| formula | space group | case | functional | remark | result |
|---|---|---|---|---|---|
| NbCa₅N₄F₂ | Amm2 | point defect Sb_Nb, on 1 of 4 sublattice sites | HSE06 | doubtful: the cells may differ in a second way, such as a distortion that only some of them made, so their differences needn't come from the stated change | electronic density of states near the Fermi level (within about 0.4 eV) 0.120 states/eV per atom |
| SrAg2Al3 | P6/mmm | Au substituting for Ag, 1 in 12 | r2SCAN+SOC | - | electronic density of states near the Fermi level (within about 0.4 eV) 0.262 states/eV per atom |
| W₂Nb₂S₅Se₃ | Cm | neutral point defect V_Se (site 3 of 3), supercell of 24 atoms | r2SCAN | - | electronic density of states near the Fermi level (within about 0.4 eV) 0.429 states/eV per atom |
| Pt₅MoV₄ | P4/mmm | point defect Au_Pt (site 2 of 3), 20% Au doping | SCAN+rVV10 | - | electronic density of states near the Fermi level (within about 0.4 eV) 0.699 states/eV per atom |
| Ni₃VSe₄ | P4̄3m | point defect Cr_Ni, on 1 of 12 sublattice sites | PBEsol | - | electronic density of states near the Fermi level (within about 0.4 eV) 0.789 states/eV per atom; spin polarisation in the vicinity of the Fermi level -3.90 %; M_tot per cell 0.249 Bohr magnetons; highest spin moment of any atom 1.504 Bohr magnetons |
| Ta₂ZrN₄ | Cmcm | neutral point defect V_N (next to 2 Ta and 2 Zr), supercell of 42 atoms | rev-vdW-DF2 | - | electronic density of states near the Fermi level (within about 0.4 eV) 0.356 states/eV per atom |
| Ga₂ZnY | P4/mmm | - | HSE06 | - | electronic density of states near the Fermi level (within about 0.4 eV) 0.277 states/eV per atom |
| La₄O | Pm3̄m | - | mBEEF | - | electronic density of states near the Fermi level (within about 0.4 eV) 1.095 states/eV per atom |